- baddeleyite-type HfO2, defect pair of hafnium-site barium and oxygen-site fluorine, O site with Hf coordination number 3 and average bond distance 2.08 Å, supercell moment 1 μB for charge 0, 0 μB for charge -1: hybrid DFT (HSE06) (remark: one charge is never the lowest (negative U); such barriers missed their lab check, and real ones can be far lower) Eb,n (classical, CC diagram, q = 0 before capture) 1.02 eV, electron capture barrier from Marcus theory (initial charge state 0) 1.54 eV
- 3C-SiC (space group F-43m), vacancy of C, net spin 0 μB at charge +2 and 1 μB at charge +1: DD-r²SCAN (remark: from an extrapolated curve; such barriers missed their lab check, and real ones can be far lower) Eb,n (classical, CC diagram, q = +2 before capture) 0.03 eV
- beta-Ga2O3 (space group C2/m), F on O's site next to a vacancy of Ga, on the Ga site with 4 O neighbours at a mean 1.84 Å and the O site with 3 Ga neighbours at a mean 1.91 Å, net spin 1 μB at charge -1 and 0 μB at charge -2, in a metastable form at charge -1: HISS (remark: such barriers missed their lab check, and real ones can be far lower) Eb,n (classical, CC diagram, q = -1 before capture) 0.48 eV, electron capture barrier from Marcus theory (initial charge state -1) 0.51 eV
- HfZrO4 (space group Pc), hafnium-site silicon, total magnetic moment 1 μB for q = +1 and 0 μB for q = 0: DFT (r2SCAN) (remark: it has rearranged away from the named sites; such barriers missed their lab check, and real ones can be far lower) Eb,n (classical, CC diagram, q = +1 before capture) 1.13 eV
- α-Al2O3 (space group R-3c), C on O's site, net spin 1 μB at charge +1 and 2 μB at charge 0: DFT (r2SCAN) (remark: one charge is never the lowest (negative U); a lower electronic state was found; one vibration describes it poorly; such barriers missed their lab check, and real ones can be far lower) classical hole capture barrier at charge 0 from the configuration coordinate diagram 0.07 eV
- monoclinic ZrO2 (space group P21/c), Au on Zr's site, net spin 1 μB at charge -2 and 0 μB at charge -3, in a metastable form at charge -3: hybrid DFT (HSE06) (remark: the host also self-traps holes; from an extrapolated curve; such barriers missed their lab check, and real ones can be far lower) classical hole capture barrier at charge -3 from the configuration coordinate diagram 1.36 eV